IrZnF6 (space group R-3) / r²SCAN and HSE06 / electronic dielectric constant 2.67 / ionic dielectric constant ε_ion 2.98 / refractive index n 1.63 / birefringence magnitude 0.026 / below-gap reflectance 0.058 / electronic polarizability 8.47 Å³ per formula unit
double perovskite NbDyBa2O6 / DFT-r2SCAN (remark: has imaginary modes) / electronic dielectric constant 4.45 / refractive index n 2.11 / birefringence magnitude 0.000 / below-gap reflectance 0.127 / electronic polarizability 19.3 Å³ per formula unit / highest infrared-active longitudinal optical mode frequency 702 cm^-1
C3H4AgN3 (space group Pna21) / DFT-HSE06 / electronic dielectric constant 3.02 / refractive index n 1.74 / birefringence magnitude 0.194 / below-gap reflectance 0.072 / electronic polarizability 10.3 Å³ per formula unit
Ag2S3 (space group Fdd2) / r²SCAN and r²SCAN+rVV10 (remark: has imaginary modes) / electronic dielectric constant 7.10 / ionic dielectric constant ε_ion 2.89 / refractive index n 2.66 / birefringence magnitude 0.580 / below-gap reflectance 0.206 / electronic polarizability 17.9 Å³ per formula unit